First-principles data

PBE predicts that the (010) surface plane of yttrium oxide (Y₂O₃) in Pccn (6.1 Å thin film) has an ionization energy of 5.67 eV.

PET-OMat-S (machine-learned potential) predicts that P substituting for Te (next to 3 Sb) in GeSb2Te4 in R3m (1 in 16) has a substitutional energy of 0.57 eV.

rev-vdW-DF2 gives PbGe3STeSe2 in Pm an average Se nearest-neighbor distance of 2.586 Å and an average Te nearest-neighbor distance of 2.784 Å.

PBEsol predicts that Si₅C₃Ge₂ in C2 has a unit-cell parameter a of 10.57 Å, a b lattice parameter of 4.815 Å, a length of lattice vector c of 7.535 Å and an interaxial angle β in the conventional cell of 133.9 degrees.

HSE06@PBE predicts that the (11-20) surface of InGaN2 in R3m (5.1 Å film) has an E_vac − E_CBM of 4.54 eV.

r2SCAN+D3(BJ) gives HfSSe in C2/m a ΔE_f of -1.73 eV per atom.

LDA predicts that the (010) surface plane of VTaNbC₃ in Imm2 (4.4 Å thin film) has an electron work function of 3.71 eV.

PET-OMat-S (machine-learned potential) predicts that RhPt in P4/mmm has a cell volume per atom of 14.8 Å³/atom.